Calculated properties

## SnH$_3$Cl + H$_2$ → SnH$_4$ + HCl (gas-phase protonolysis)
PW6B95-D3(BJ)//ωB97X-D3(BJ) results
enthalpy of reaction at 298 K: 75.1 kJ mol⁻¹